First-principles data

| Compound | Symmetry | Case | Method | Distance from the Bi atom to its nearest neighbour, As (charge +2) [Å] | Displacement of the Bi atom from the lattice site (charge +2) [Å] |
|---|---|---|---|---|---|
| Al4Sb3As | P-43m | Bi on Al's site, an ordered alloy | DD-RSH-CAM | 2.74 | 0.07 |